Computed values

compound	symmetry	functional	reflectance (450 nm) [%]	reflectance (550 nm) [%]	reflectance (633 nm) [%]	reflectance (650 nm) [%]
La2PtZn	P21/m	r²SCAN	42	53	62	63
tetragonal SrIrGa₆	P4/mmm, no. 123	r²SCAN	49	56	63	65
hexagonal YTiB₄	P6/mmm, no. 191	r²SCAN	45	45	43	43
hexagonal ZrNi₆Si₄	P-6m2, no. 187	r²SCAN	46	45	49	49
orthorhombic TiRh₄Ir	Cmmm, no. 65	r²SCAN	69	68	71	71
tetragonal Sc₂WRh₉	P4/mmm, no. 123	r²SCAN	54	65	67	67
orthorhombic HfZrAg₆	Pmm2, no. 25	r²SCAN	46	54	54	54
Ti3Zn	Pm-3n	r²SCAN	59	64	65	65
tetragonal Mg₂Cu₂In	P4/mbm, no. 127	r²SCAN	81	84	85	84
rhombohedral CaLa₂Pt	R3m, no. 160	r²SCAN	48	55	58	59
hexagonal SmPtP	P-6m2, no. 187	r²SCAN	34	42	45	46
orthorhombic MgNiSn₃	Cmmm, no. 65	r²SCAN	57	60	60	61
tetragonal Ni₂PdGa₂	P4/mbm, no. 127	r²SCAN	43	43	50	52
tetragonal LaCu₂SnSb	P4/nmm, no. 129	r²SCAN	51	53	52	52
tetragonal Y₂Mg₂Fe	I4/mmm, no. 139	r²SCAN	55	59	58	59
monoclinic Ba₃Zn₄In₂	C2/m, no. 12	r²SCAN	46	49	58	59